Calculated properties

WNb4Ta5 [P4/mmm, no. 123] by r2SCAN meta-GGA => electronic density of states N(EF) with SO coupling 1.26 per eV per atom, atomisation energy per atom including spin-orbit effects 7.07 eV/atom
Ti2Si2O7 [C2/m] by r2SCAN+U shifted to the HSE06 gap => E_onset (direct absorption, α = 1/μm) 3.26 eV, calculated absorption onset energy minus bandgap 0.10 eV, E_onset (direct absorption, α = 10/μm) 5.20 eV, direct optical absorption coefficient α at λ = 589 nm 0.00 per μm, ideal solar cell efficiency for a 0.5 μm thick absorber with direct absorption only 1.5 %
MnEuOSe [Cmc21, no. 36] by r2SCAN meta-GGA => ratio of bulk to shear moduli (K/G) 2.20, compressional wave velocity 4.07 km/s, vt 2.16 km/s, vm 2.42 km/s, Debye temperature θD 261 K, κph,min 0.62 W/(m·K)
BaGeN [C2/m] by r2SCAN meta-GGA => distance between nearest nitrogen atoms 1.24 Å, distance between nearest germanium atoms 2.61 Å, dNN(Ba–N) 2.67 Å
La3FeSn3 [C2/m] by r2SCAN meta-GGA => incompressibility 60 GPa
C15H17N3O2 [P21, no. 4] by r2SCAN+rVV10 => electron effective mass m* 2.80 mₑ
Pt8Ti2Ge [Immm, no. 71] by r2SCAN meta-GGA => reflectance dip wavelength 630 nm, dip reflectance 57 %
KCuZrF7 [Cmcm] by r2SCAN meta-GGA => single-crystal elastic constant C44 21.3 GPa, single-crystal elastic constant C55 13.7 GPa, single-crystal elastic constant C66 11.3 GPa